DFT results

formula, symmetry, system, method, out-of-plane strain normal to (0001) [%]
calcite-type magnesium carbonate, -, -0.75% (0001) biaxial strain, PBEsol, 0.620
InNaSe2, #164, -3% (0001) biaxial strain, r2SCAN, 1.509